TaMoS4, sheet / PBEsol / mean density of states in a window of roughly ±0.2 eV centred on EF: 0.440 states/eV per atom
HgAsSe2 (R-3m), on the lattice of HgSbSe2 / PBE / mean density of states in a window of roughly ±0.2 eV centred on EF: 0.544 states/eV per atom / Fermi-surface average of vF: 6.238 10⁵ m/s